At the r²SCAN level, the Ca3Ag3Zn8 (123) surface (Immm) (remark: on (123), next to Ca and Zn) shows an energy barrier for NH3 dissociation from the molecularly adsorbed state (r²SCAN) of 1.41 eV, a dissociative adsorption barrier of gas-phase NH3 (r2SCAN) of 0.50 eV and a r2SCAN transition-state energy for NH3 dissociation of 0.5 eV.
At the r²SCAN level, the Ba4Au2Br (0001) surface (R-3m) (remark: on (0001), N next to Ba, H to Au and Ba) shows an energy barrier for NH3 dissociation from the molecularly adsorbed state (r²SCAN) of 1.07 eV, a dissociative adsorption barrier of gas-phase NH3 (r2SCAN) of 0.52 eV, a NH3 dissociated-state energy with the fragments next to each other (r2SCAN meta-GGA) of -1.29 eV and a r2SCAN transition-state energy for NH3 dissociation of 0.52 eV.
According to r²SCAN, the Zr4N5H (130) surface (I4) (remark: on (130), N next to Zr, H to N and Zr) has an energy barrier for NH3 dissociation from the molecularly adsorbed state (r²SCAN) of 0.40 eV and a r2SCAN transition-state energy for NH3 dissociation of -0.53 eV.
According to r²SCAN, the UCo2AsN (112) surface (Cmcm) (remark: on (112), N next to U, H to Co and U) has an energy barrier for NH3 dissociation from the molecularly adsorbed state (r²SCAN) of 0.88 eV, a r2SCAN transition-state energy for NH3 dissociation of -0.07 eV and a NH3 dissociated-state energy with the fragments next to each other (r2SCAN meta-GGA) of -1.15 eV.
At the r²SCAN level, the Y15Ga3TeS11 (11-3) surface (P1) (remark: on the first side of (11−3), N next to Y, H to Ga and Y) shows an energy barrier for NH3 dissociation from the molecularly adsorbed state (r²SCAN) of 0.87 eV and a r2SCAN transition-state energy for NH3 dissociation of -0.17 eV.
At the r²SCAN level, the Ga8Al7Ge2SiAs14 (100) surface (Fmm2) (remark: on the Ga2Al2GeAs3 side of (100), N next to Al, H to Ge) shows an energy barrier for NH3 dissociation from the molecularly adsorbed state (r²SCAN) of 1.00 eV, a r2SCAN transition-state energy for NH3 dissociation of -0.58 eV and a NH3 dissociated-state energy with the fragments next to each other (r2SCAN meta-GGA) of -0.94 eV.
At the r²SCAN level, the UAu2Al2 (112) surface (P4/nmm) (remark: on (112), N next to U, H to Au and U) shows an energy barrier for NH3 dissociation from the molecularly adsorbed state (r²SCAN) of 1.01 eV and a r2SCAN transition-state energy for NH3 dissociation of -0.13 eV.
According to r²SCAN, the (02-21) surface of Th3As3Te (R3c) (remark: on the As side of (02−21), N next to Th, H to As and Th) has an energy barrier for NH3 dissociation from the molecularly adsorbed state (r²SCAN) of 0.95 eV, a r2SCAN transition-state energy for NH3 dissociation of -0.21 eV and a NH3 dissociated-state energy with the fragments next to each other (r2SCAN meta-GGA) of -1.10 eV.
According to r²SCAN, the (001) surface of Th4N5H (P2/m) (remark: on (001), N next to Th, H to N and Th) has an energy barrier for NH3 dissociation from the molecularly adsorbed state (r²SCAN) of 0.29 eV and a r2SCAN transition-state energy for NH3 dissociation of -0.38 eV.
According to r²SCAN, the Sr3Cu2In3 (100) surface (C2/m) (remark: on the first side of (100), N next to Sr, H to In and Sr) has an energy barrier for NH3 dissociation from the molecularly adsorbed state (r²SCAN) of 1.11 eV, a dissociative adsorption barrier of gas-phase NH3 (r2SCAN) of 0.36 eV, a NH3 dissociated-state energy with the fragments next to each other (r2SCAN meta-GGA) of -0.78 eV and a r2SCAN transition-state energy for NH3 dissociation of 0.36 eV.
At the r²SCAN level, the CrB-type tantalum monoboride (111) surface (remark: on (111), N next to Ta, H to B and Ta) shows an energy barrier for NH3 dissociation from the molecularly adsorbed state (r²SCAN) of 1.03 eV, a r2SCAN transition-state energy for NH3 dissociation of -0.35 eV and a NH3 dissociated-state energy with the fragments next to each other (r2SCAN meta-GGA) of -1.49 eV.
At the r²SCAN level, the Y2CoCuSn2 (101) surface (P21/m) (remark: on (101), N next to Y, H to Cu and Y) shows an energy barrier for NH3 dissociation from the molecularly adsorbed state (r²SCAN) of 0.77 eV, a r2SCAN transition-state energy for NH3 dissociation of -0.38 eV and a NH3 dissociated-state energy with the fragments next to each other (r2SCAN meta-GGA) of -1.49 eV.
At the r²SCAN level, the Sr4Zn2O (001) surface (P4/nmm) (remark: on the SrO side of (001), N next to Sr, H to O and Sr) shows an energy barrier for NH3 dissociation from the molecularly adsorbed state (r²SCAN) of 0.22 eV and a r2SCAN transition-state energy for NH3 dissociation of -0.4 eV.
According to r²SCAN, the Ba2CBi (110) surface (I-42d) (remark: on (110), N next to Ba, H to C) has an energy barrier for NH3 dissociation from the molecularly adsorbed state (r²SCAN) of 0.80 eV, a r2SCAN transition-state energy for NH3 dissociation of -0.07 eV and a NH3 dissociated-state energy with the fragments next to each other (r2SCAN meta-GGA) of -0.48 eV.
At the r²SCAN level, the orthorhombic SmTiO3 (100) surface (remark: on (100), N next to Sm and Ti, H to O and Sm) shows an energy barrier for NH3 dissociation from the molecularly adsorbed state (r²SCAN) of 0.41 eV and a r2SCAN transition-state energy for NH3 dissociation of -0.51 eV.
At the r²SCAN level, the Sr2ZnSnN2 (110) surface (P4mm) (remark: on (110), N next to Sr, H to N and Sr) shows an energy barrier for NH3 dissociation from the molecularly adsorbed state (r²SCAN) of 0.27 eV and a r2SCAN transition-state energy for NH3 dissociation of -0.29 eV.
At the r²SCAN level, the UZr2C3 (103) surface (Immm) (remark: on (103), N next to U, H to C and U) shows an energy barrier for NH3 dissociation from the molecularly adsorbed state (r²SCAN) of 0.70 eV and a r2SCAN transition-state energy for NH3 dissociation of -0.08 eV.
At the r²SCAN level, the Y5GaTe4 (110) surface (P-1) (remark: on (110), N next to Y, H to Ga and Y) shows an energy barrier for NH3 dissociation from the molecularly adsorbed state (r²SCAN) of 1.04 eV, a NH3 dissociated-state energy with the fragments next to each other (r2SCAN meta-GGA) of -0.98 eV and a r2SCAN transition-state energy for NH3 dissociation of -0.02 eV.
At the r²SCAN level, the (01-18) surface of HfTi2TaC3N (R3m) (remark: on the second side of (01−18), N next to Hf, H to C and Hf) shows an energy barrier for NH3 dissociation from the molecularly adsorbed state (r²SCAN) of 0.80 eV and a r2SCAN transition-state energy for NH3 dissociation of -0.2 eV.
At the r²SCAN level, the Eu2HfN3 (10-12) surface (P-3m1) (remark: on (10−12), N next to Eu, H to Eu and N) shows an energy barrier for NH3 dissociation from the molecularly adsorbed state (r²SCAN) of 0.31 eV.
At the r²SCAN level, the NaY4GaS4 (310) surface (I4/m) (remark: on (310), N next to Y, H to Ga and Y) shows an energy barrier for NH3 dissociation from the molecularly adsorbed state (r²SCAN) of 0.73 eV and a r2SCAN transition-state energy for NH3 dissociation of -0.26 eV.
At the r²SCAN level, the Sr5CuIn2 (211) surface (Ima2) (remark: on the first side of (211), N next to Sr, H to Cu and Sr) shows an energy barrier for NH3 dissociation from the molecularly adsorbed state (r²SCAN) of 0.73 eV, a r2SCAN transition-state energy for NH3 dissociation of -0.03 eV and a NH3 dissociated-state energy with the fragments next to each other (r2SCAN meta-GGA) of -1.96 eV.
According to r²SCAN, the UZrC2 (10-14) surface (R-3m) (remark: on (10−14), N next to U, H to C and U) has an energy barrier for NH3 dissociation from the molecularly adsorbed state (r²SCAN) of 0.55 eV and a r2SCAN transition-state energy for NH3 dissociation of -0.16 eV.
According to r²SCAN, the (0001) surface of Sc3Ni13B2 (P6/mmm) (remark: on the ScNi2 side of (0001), N next to Ni and Sc, H to Ni) has an energy barrier for NH3 dissociation from the molecularly adsorbed state (r²SCAN) of 0.80 eV and a r2SCAN transition-state energy for NH3 dissociation of -0.3 eV.
At the r²SCAN level, the Ba4GeO3 (110) surface (Cmcm) (remark: on (110), nearest to O) shows an energy barrier for NH3 dissociation from the molecularly adsorbed state (r²SCAN) of 0.26 eV and a r2SCAN transition-state energy for NH3 dissociation of -0.4 eV.
According to r²SCAN, the LaCoSi2 (110) surface (Cmcm) (remark: on (110), nearest to La and Si) has an energy barrier for NH3 dissociation from the molecularly adsorbed state (r²SCAN) of 0.76 eV, a r2SCAN transition-state energy for NH3 dissociation of -0.05 eV and a NH3 dissociated-state energy with the fragments next to each other (r2SCAN meta-GGA) of -1.33 eV.
At the r²SCAN level, the Nd4SmTbTa2N8 (20-1) surface (C2) (remark: on the Nd2TbTaN3 side of (20−1), N next to Nd, H to N and Nd) shows an energy barrier for NH3 dissociation from the molecularly adsorbed state (r²SCAN) of 0.41 eV and a r2SCAN transition-state energy for NH3 dissociation of -0.31 eV.
According to r²SCAN, the (110) surface of antiperovskite Sr3PbO (Pm-3m) (remark: on (110), N next to Sr, H to O and Sr) has an energy barrier for NH3 dissociation from the molecularly adsorbed state (r²SCAN) of 0.17 eV and a r2SCAN transition-state energy for NH3 dissociation of -0.47 eV.
According to r²SCAN, the Zr5C3N2 (10-110) surface (R-3m) (remark: on (1 0 −1 10), N next to Zr, H to C and Zr) has an energy barrier for NH3 dissociation from the molecularly adsorbed state (r²SCAN) of 0.78 eV and a r2SCAN transition-state energy for NH3 dissociation of -0.05 eV.
At the r²SCAN level, the Nd5NSe4 (10-1) surface (C2/m) (remark: on (10−1), N next to Nd, H to N and Nd) shows an energy barrier for NH3 dissociation from the molecularly adsorbed state (r²SCAN) of 0.55 eV and a r2SCAN transition-state energy for NH3 dissociation of -0.31 eV.
According to r²SCAN, the Sc2NSe (10-14) surface (R-3m) (remark: on (10−14), N next to Sc, H to N and Sc) has an energy barrier for NH3 dissociation from the molecularly adsorbed state (r²SCAN) of 0.73 eV and a r2SCAN transition-state energy for NH3 dissociation of -0.22 eV.
According to r²SCAN, the Ti4N5H (130) surface (I4) (remark: on (130), N next to Ti, H to N and Ti) has an energy barrier for NH3 dissociation from the molecularly adsorbed state (r²SCAN) of 0.57 eV and a r2SCAN transition-state energy for NH3 dissociation of -0.39 eV.